[DFT-r2SCAN] amorphous InGaZnO4, O atom (bonded to 1 In, 1 Ga and 1 Zn; 2.85 Å from the defect) at interstitial H (charge -1; as H on metal; nearest metals Ga at 1.8 Å, In at 2.0 Å, Zn at 2.3 Å, Ga at 2.9 Å and In at 3.2 Å) (remark: such values missed their lab check; a learned potential made the glass; usually not the lowest form at this charge; includes a lasting rearrangement of the glass): quadrupole coupling C_Q of ¹⁷O = -3.31 MHz, field-gradient asymmetry η = 0.86